Simulation summary

interstitial H near the Al2O3/GaN(0001) interface, a-Al2O3 on Ga-face GaN(0001), interface 1, 3.7 Å into the a-Al2O3, 1 O neighbours for q = +1, 1 Al for q = -1 by TASK (remark: one site in one model; its depth differs with its charge; the same calculation in HSE06 missed its lab check) => transition level above valence band of GaN (+1/-1) 2.37 eV
vacant N site near the boundary between SiO2 and GaN(1-100), interface 2, 3.4 Å into GaN, 4×Ga coordination by TASK (remark: one site in one model; a metastable level in HSE06; the same calculation in HSE06 missed its lab check) => transition level above valence band of GaN (+3/+2) 0.18 eV, transition level above valence band of GaN (+2/+1) 0.01 eV